Calculations on cubic CdNi₃O₄ (space group Pm3̄m, cubic) (+1% uniaxial strain along [111]) with PBEsol yield a cell volume per atom of 10 A^3/atom.

With PBE, we obtain for Heusler MgNi₂In (-0.75% biaxial strain in the (001) plane) a D(E_F) of 0.599 states/eV per atom, a mean magnitude of the group velocity on the Fermi surface of 5.884 10⁵ m/s, a strain energy E_s of 0.286 meV atom⁻¹ and an average in-plane stress (tensile positive) of -0.418 GPa.

With PET-MAD-S 1.6 (machine-learned potential), we obtain for B2 RuAl (space group Pm-3m) (remark: without LO-TO splitting) a top zone-centre optical mode of 320 cm^-1.

Calculations on trigonal HfSSe (space group P3m1, trigonal) with LDA yield a cell volume per atom of 22 A^3/atom.

With r²SCAN, we obtain for hexagonal PtAu (space group P6̄m2, hexagonal) (+1.5% biaxial strain in the (0001) plane) (remark: doubtful) a density of states within about 0.2 eV of the Fermi energy of 0.499 states/eV per atom and a strain energy E_s of 6.527 meV atom⁻¹.

Calculations on hexagonal LaAgZn (space group P6̄m2, hexagonal) with r²SCAN yield a density of states within about 0.2 eV of the Fermi energy of 0.668 states/eV per atom.

With PBE+D3(BJ), we obtain for AlB3N2P2 (space group Pmm2) a direction-averaged hole mass m_h (harmonic mean) of 0.350 m_e.

Calculations on a two-dimensional crystal of Ga₂SSeTe with WC yield a density of states within about 0.2 eV of the Fermi energy of 0.252 states/eV per atom.

With PBE, we obtain for orthorhombic Fe₂Co₃Ni₃ (space group Pmmm, orthorhombic) (+2.4% uniaxial strain along [100]) a lattice constant a of 3.612 angstrom, a b-axis length of 3.545 angstrom, a unit-cell parameter c of 6.954 angstrom, a volumetric mass density of 8.664 g/cm³, a ⟨d_NN⟩ of 2.478 angstrom and a shortest bond length from Fe to its first coordination sphere of 2.475 angstrom.

Calculations on orthorhombic CoPtNi₂ (space group Pmm2, orthorhombic) with PBE yield a heat of formation of 0.0 eV atom⁻¹.

With GW (G0W0@PBEsol), we obtain for tetragonal YInF₆ (space group P4/mmm, tetragonal) (+1.5% biaxial strain in the (110) plane) a calculated electronic band gap of 8.2 eV.

Calculations on monoclinic Ta₃Ti₂C₅ (space group C2/m, monoclinic) (-0.75% uniaxial strain along [010]) with r²SCAN yield a density of states within about 0.2 eV of the Fermi energy of 0.285 states/eV per atom, a strain energy E_s of 1.298 meV atom⁻¹ and a stress along the uniaxial loading direction (positive for tension) of -4.994 GPa.

Calculations on rock-salt ScBi (space group Fm-3m) with PBE (remark: without LO-TO splitting) yield a top zone-centre optical mode of 184 cm^-1.

Calculations on cubic Ag₂NiSn (space group F4̄3m, cubic) (-0.5% uniaxial strain along [001]) with PBE yield a density of states within about 0.2 eV of the Fermi energy of 0.456 states/eV per atom, a mean magnitude of the group velocity on the Fermi surface of 7.381 10⁵ m/s, a strain energy E_s of 0.052 meV atom⁻¹ and a stress along the uniaxial loading direction (positive for tension) of -0.107 GPa.

With LDA, we obtain for alpha-WO₃ (space group P4/nmm, tetragonal) (+1.5% biaxial strain in the (001) plane) a calculated electronic band gap of 0.5 eV. Experiment gives unstrained WO3 (phase not stated) a band gap of 2.8 eV (orthorhombic).

Calculations on trigonal CdSiMoO₆ (space group P312, trigonal) (+2.4% uniaxial strain along [1-100]) with PBEsol yield a softest optical mode frequency at q = 0 (negative if unstable) of -38.04 cm^-1, a mean high-frequency relative permittivity of 5.476 and a long-wavelength refractive index n_∞ averaged over polarisation directions of 2.340.